Computed values

| crystal | symmetry | case | method | remark | result |
|---|---|---|---|---|---|
| amorphous In-Ga-Zn-O (In:Ga:Zn = 1:4:1) | - | Ga atom (bonded to 4 O at 1.81 to 1.87 Å) (the 2nd highest in coupling of 3 such), defect-free, quenched sample 6 | r²SCAN with semicore states | such values missed their lab check; a learned potential made the glass; the sign means little, as η is near 1 | nuclear quadrupole coupling constant C_Q of ⁷¹Ga -12.2 MHz |
| adsorbed HCOOH → adsorbed COOH + adsorbed H on Ru(0001) bearing 3.1 Me-amd ligands per nm² | - | 1.59 nm² cell, Me-amd: N,N'-dimethylacetamidinate | harmonic transition-state theory on r²SCAN+rVV10//rev-vdW-DF2 | the same calculation in rev-vdW-DF2 missed its lab check on clean surfaces' barriers | log10 of the forward rate constant in s⁻¹ at 200 °C 11.2; log10 of the forward rate constant in s⁻¹ at 300 °C 11.3; log10 of the forward rate constant in s⁻¹ at 400 °C 11.3; log10 of the site-normalized backward rate constant in s⁻¹ at unit coverages, 300 °C 2.1 |
| InP | - | indium-site niobium (Nb_In), net spin 0 μB at charge +2 and 1 μB at charge +1 | HISS | such barriers missed their lab check, and real ones can be far lower | Marcus barrier for electron capture in charge state +2 2.11 eV; classical barrier to hole trapping by the defect in charge state +1, from configuration-coordinate curves 0.00 eV; hole capture barrier from Marcus theory (initial charge state +1) 0.00 eV |
| (110) facet of ZnF2 | - | ligand transfer F* + SiCl(CH3)3 → Cl* + SiF(CH3)3, which hands Cl to a top Zn atom (originally bonded to 5 F), 1.65 nm² cell | RPBE//r²SCAN+rVV10 | r2SCAN+rVV10 missed its lab check on barriers | activation energy from the adsorbed state 0.87 eV; TS energy relative to separated reactants 1.01 eV; reverse reaction barrier with the products still adsorbed 0.87 eV |
| a-GaZnO (Ga:Zn = 5:1) | - | O atom (bonded to 2 Ga and 1 Zn at 1.84 to 1.98 Å), defect-free, quenched sample 7 | LAK on r²SCAN geometries | such values missed their lab check; a learned potential made the glass | ¹⁷O QCC (C_Q) 5.19 MHz |
| tetragonal (P42/nmc) Hf0.5Zr0.5O2 with La on 12.5% of the cation sites, Ti on 6.25% of the cation sites and compensating vacancies on 3.12% of the O sites | - | stress-free, one quasi-random Hf13Zr13La4Ti2O62 cell | r2SCAN meta-GGA | the same calculation in r2SCAN+rVV10 missed its lab check; the tetragonal cell is distorted, and is tetragonal only on average | orientationally averaged static dielectric constant, clamped cell 29.2; smallest principal value of ε_r^S (static) 26.0; median principal value of the static relative permittivity tensor, constant strain 29.2; largest principal static relative permittivity ε^S 32.3 |
| bixbyite In2O3 | #206 | indium-site technetium (Tc_In), charge +2, spin 1, on the In site with 6 O at a mean 2.19 Å, about C2 symmetry | r²SCAN on HSE06 geometries | - | integrated spin density summed over all In sites 0.06 electrons; integrated spin density summed over all O sites 0.42 electrons; integrated spin density summed over all Tc sites 1.52 electrons |
| beta-Ga2O3 | #12 | calcium-hydrogen pair (Ca_Ga–H_i), charge +1, spin 1/2, on the Ga site with 6 O at a mean 2.00 Å, about C1 symmetry, nucleus: Ga with 4 O at 1.80 to 1.90 Å, 1.9 Å from the atom with the most spin | HSE06 hybrid DFT | the isotropic part lacks core polarization | gallium-69 contact hyperfine constant -72.3 MHz; b(⁶⁹Ga) (axial hf term, A∥ = a + 2b) 1.93 MHz |
| 4H-SiC | #186 | boron-chlorine pair (B_Si–Cl_C), in its lowest form at each charge | DD-r²SCAN | not checked against measurements | V_rel (q = 0) 5.4 Å³; formation energy sensitivity to equibiaxial tensile strain in the (001) plane for the defect with charge 0, ∂E_form/∂ε -193 meV/%; dE_f/dε for uniaxial stress ∥ [100] (ε > 0 in tension, q = 0, min. over orientations) -112 meV/%; dE_f/dε for uniaxial stress ∥ [100] (ε > 0 in tension, q = 0, max. over orientations) -49 meV/% |
| amorphous HfO2 with 6.7 OH per nm², then modified (OH replaced by F: 5.0 per nm²) | - | recoil ejection of HfF from the surface, kick along the outward normal to the group HfF as a whole with ligands that it shared with its neighbours, which has 5 Hf-O and 1 F-Hf bonds to the surface and whose Hf lies 4.36 Å below the highest atom, 1.19 nm² cell at 0 K, one trajectory after a recoil of 26.71 eV, the departing fragment being the kicked atoms with any ligands that hung on them, less any that have broken away | r²SCAN molecular dynamics | may be off, as the trajectory didn't conserve energy well; a learned potential made the glass | m_sph of the departing fragment at t = 10.3 fs 0.00 Bohr magnetons; m_sph of the departing fragment at t = 20.8 fs 0.00 Bohr magnetons; m_sph of the departing fragment at t = 32.8 fs 0.00 Bohr magnetons; m_sph of the departing fragment at t = 44.8 fs 0.00 Bohr magnetons; m_sph of the departing fragment at t = 58.3 fs 0.00 Bohr magnetons; m_sph of the departing fragment at t = 76.3 fs 0.00 Bohr magnetons |
| H on hfac-precovered Rh(111) (1.3 hfac nm⁻²) | - | 1.57 nm² cell, hfac: hexafluoroacetylacetonate | optB88-vdW//rev-vdW-DF2 | the same calculation in rev-vdW-DF2 missed its lab check on clean surfaces | ΔE_form, H2(g) reference -0.44 eV |
| amorphous In-Ga-Zn-O (In:Ga:Zn = 1:3:6) | - | O atom (neighbours Ga at 1.78 Å (which has 4 O), Zn at 1.96 Å (3 O), In at 2.12 Å (5 O); 2.52 Å from the defect) at an O vacancy with one H 2.4 Å away (charge -1; as H on metal; the missing O was bonded to 2 In, 1 Ga and 1 Zn; the metals nearest to the vacant site are In at 1.7 Å, Ga at 1.9 Å, Zn at 2.3 Å, In at 2.6 Å and Zn at 3.4 Å) | HSE06 ΔSCF on r²SCAN geometries | not checked against measurements; a learned potential made the glass; it may ionize in a larger cell; metals trap two of the electrons, and in HSE06 such forms are almost never as stable as charge +1; without the cell's charged background, about 0.2 eV higher per unit of positive charge | O 1s core-level binding energy shift relative to the O average in the defect-free film -0.28 eV |
| Al-Sb bond breaking by HCl(aq) in AlSb modeled as an Al(OH)2(H2O)-SbH2 cluster | - | 3 further explicit waters, etchant at 1 mol/L, its parts already together, a path on which the metal first binds the new group | r²SCAN-D4/SMD//B3LYP-D4 | this method missed its lab check; the metal has fewer neighbors than in many solids, so may react far more easily than its film; the metal may hold too few waters; ωB97M-V's barriers on metals are below measured ones | ΔG‡ at 25 °C (maximum rise in G from the reactants or any prior minimum) 36.9 kJ/mol; log10 of the Eyring rate constant per bond (s⁻¹) at 25 °C and 1 M preassociated etchant 6.3 |
| fluorinated m-ZrO2(-111) (18.0 F/nm²) | - | recoil ejection of F from the surface, kick along the outward normal to the F atom, which has 2 F-Zr bonds to the surface and lies 0.86 Å below the highest atom, 1.33 nm² cell at 0 K, one trajectory after a recoil of 8.146 eV | r²SCAN molecular dynamics | - | outward normal displacement of F at t = 6.07 fs 0.54 Å; outward normal displacement of F at t = 12.95 fs 1.07 Å; outward normal displacement of F at t = 19.68 fs 1.51 Å; outward normal displacement of F at t = 29.31 fs 2.04 Å; outward normal displacement of F at t = 40.81 fs 2.56 Å; outward normal displacement of F at t = 53.88 fs 3.08 Å |
| single V atom adsorbed on bare Si(100) in the p(2×2) asymmetric-dimer reconstruction | - | - | DFT (PBEsol) | the same calculation in r2SCAN+rVV10 missed its lab check on barriers; the adatom is metastable, as it's lower once it enters or rearranges the surface; it lies within the top layers, so is no ordinary adatom; assumes that the spin changes freely along the path; functionals disagree on its spin | lowest hopping diffusion barrier 1.753 eV |
| amorphous In-Zn oxide (In:Zn = 5:1) | - | O atom (bonded to 4 In; 3.32 Å from the defect) at an O vacancy holding one H (charge -1; as H on metal; the missing O was bonded to 3 In; nearest metals In at 1.7 Å, In at 2.0 Å, In at 2.3 Å, In at 2.9 Å and Zn at 3.4 Å) | HSE06 on r²SCAN geometries | such values missed their lab check; a learned potential made the glass; the structure isn't a minimum in HSE06; it may ionize in a larger cell; metals trap two of the electrons, and in HSE06 such forms are almost never as stable as charge +1 | ¹⁷O QCC (C_Q) 2.92 MHz |
| ScAl | Pm-3m | Sb migration by the vacancy mechanism, on Al's site, paired with a vacancy of Al | optB86b-vdW on r²SCAN geometries | not checked against measurements | vacancy–solute binding energy, positive for attraction 0.35 eV |
| HfSiO4 | I41/amd | Ti on Hf's site next to interstitial H, charge 0, spin 1/2, about C1 symmetry, nucleus: O with 1 Si at 1.62 Å, 1 Hf at 2.11 Å and 1 Ti at 2.17 Å, 2.17 Å from the atom with the most spin | HSE06 hybrid DFT | - | ¹⁷O principal hyperfine coupling constant (smallest in magnitude) 0.94 MHz; ¹⁷O principal hyperfine coupling constant (middle by magnitude) 2.47 MHz; oxygen-17 hyperfine interaction tensor eigenvalue farthest from zero 3.63 MHz; core correction A_1c to the ¹⁷O Fermi-contact hyperfine coupling -0.65 MHz |
| B-Nb2O5 | C2/c | interstitial Ag | r²SCAN with HSE06 band edges | a lower state may be missing; less sure for a partly filled d or f shell; a charge may not be stable; the host's gap is unsure | (+3/+2) defect level above the top of the valence band 1.37 eV; (+3/+2) defect level below the bottom of the conduction band 2.69 eV; (+2/+1) defect level above the top of the valence band 1.48 eV; (+2/+1) defect level below the bottom of the conduction band 2.58 eV |
| GaN | - | phosphorus-nitrogen pair (P_N–N_i), charge -1, C1 symmetry, atom: the defect's N, with 1 P and 3 Ga as neighbours | r2SCAN meta-GGA | - | largest principal self-force constant with all other atoms frozen 37.2 eV/Å²; second-largest eigenvalue of the single-atom Hessian (all other atoms frozen) 22.0 eV/Å²; on-site force constant along the softest direction (all other atoms fixed) 8.83 eV/Å² |
| amorphous In-Ga-Zn-O (In:Ga:Zn = 1:2:1) | - | O atom (neighbours Ga at 1.75 Å (which has 3 O), Zn at 1.98 Å (4 O), In at 2.25 Å (6 O); 3.41 Å from the defect) at an O vacancy (charge +2; the missing O was bonded to 2 In and 1 Ga; nearest metals Ga at 2.4 Å, In at 2.4 Å, In at 2.4 Å, Zn at 3.0 Å and In at 3.6 Å) | HSE06 ΔSCF on r²SCAN geometries | not checked against measurements; a learned potential made the glass; without the cell's charged background, about 0.2 eV higher per unit of positive charge | O 1s core-level binding energy shift relative to the O average in the defect-free film 0.50 eV |
| bimolecular gas-phase exchange CuI + SiCl4 → CuCl + SiCl3I | - | - | transition-state theory with Eckart tunneling on ωB97M-V//ωB97X-D3(BJ) | not checked against measurements | log10 of the per-collision reaction probability at 100 °C in the high-pressure limit -12.6; log10 of the per-collision reaction probability at 200 °C in the high-pressure limit -10.8; log10 of the per-collision reaction probability at 300 °C in the high-pressure limit -9.6; log10 of the per-collision reaction probability at 400 °C in the high-pressure limit -8.8 |
| Ta2C | #164 | chromium diffusion by exchange with a vacancy, on Ta's site, paired with a vacancy of Ta, rich limits set by the pure elements or spontaneous vacancies, ignoring other compounds | r2SCAN meta-GGA | this method missed its lab check; diffusion in real samples may be far faster | diffusion activation energy at the equilibrium vacancy concentration under Ta-rich conditions 8.42 eV; diffusion activation energy at the equilibrium vacancy concentration under C-rich conditions 7.32 eV |
| H-covered Si(001)-2×1, strained by +1.5% in its plane | - | neutral N atom on Si's site, 2.44 nm² cell | HSE06-D3(BJ)//r²SCAN+rVV10 | r2SCAN+rVV10 missed its lab check | surface segregation energy from atomic layer 9 to atomic layer 1 (top layer = 1), with the site's H displaced to the gas as ½ H2, negative if favourable -1.33 eV |